Calculated properties

NaLi2AcP2 (space group P-3m1)
functional: PBEsol
bulk modulus: 53 GPa

HfTiCoSi2 (space group I-4m2)
functional: LDA
atomic volume: 15.1 Å^3/atom

tetragonal Bi<sub>2</sub>Ba<sub>4</sub>S (space group I4/mmm)
functional: vdW-DF-cx
atomic volume: 43.4 Å^3/atom

La4Ga3 (space group R-3)
functional: PBEsol
lowest Γ-point phonon frequency excluding acoustic modes (imaginary reported as negative): -73.49 cm^-1

monoclinic Al<sub>4</sub>Si<sub>2</sub>SeS (space group C2)
functional: PET-OMAD-S (machine-learned potential)
atomic volume: 22.4 Å^3/atom

orthorhombic C<sub>6</sub>H<sub>2</sub>Br<sub>2</sub>N<sub>2</sub>O (space group P2<sub>1</sub>2<sub>1</sub>2<sub>1</sub>), under an applied pressure of 1 GPa
functional: r2SCAN+D3(BJ)
calculated energy gap: 1.96 eV

rhombohedral NbTaAg<sub>2</sub>O<sub>6</sub> (space group R3)
functional: HSE06
electron band mass: 0.75 m₀

tetragonal ZnBr<sub>2</sub> (space group I-42d)
functional: DD-r2SCANH
calculated lowest direct band-gap energy E<sub>dir</sub>: 5.868 eV